* ScSbO₄ [I4₁/a]: G0W0@r²SCAN calculated band gap by G0W0 4.71 eV
* La₃CAs (1 0 3) [Pnma]: DFT-r2SCAN surface energy 0.7 J/m²
* SrBe₂As₂ [I4/mmm]: the study of doping limits (r²SCAN, against HSE06's band edges) p-type doping limit above the valence-band top -0.50 eV, n-type doping limit below the conduction-band bottom 0.39 eV
* NaPbVO₅ [C2/c]: r²SCAN+U formation energy -1.9 eV per atom
* KNaMo3O10 [Pnma]: r²SCAN+U, with faces that a learned potential relaxed and DFT didn't formation energy of a 5 nm particle, from slabs that a learned potential relaxed and DFT didn't -1.990 eV per atom
* PdGe₆₄ [R3̄m]: DFT-r2SCAN shear modulus 53 GPa, Young's modulus 127 GPa
* Pt₄CuAu₄Hg₃ [P3m1]: DFT-r2SCAN density 18.17 g/cm³, energy above competing phases 159 meV/atom, cohesive energy 3.41 eV/atom, states at Fermi level 0.56 per eV per atom
* CrSbSe₃ [Pnma]: r²SCAN+rVV10 formation energy -0.6 eV per atom